{"compound": "Mg8YZn4", "space_group": "C2/m", "method": "AM05", "DOS near EF (about ±0.4 eV) [states/eV per atom]": 0.351}
{"compound": "Ni2CuAl3", "space_group": "P21/m, monoclinic", "system": "neutral Al antisite on the Ni site (site 1 of 2), simulation box of 24 atoms", "method": "HISS", "DOS near EF (about ±0.4 eV) [states/eV per atom]": 0.173}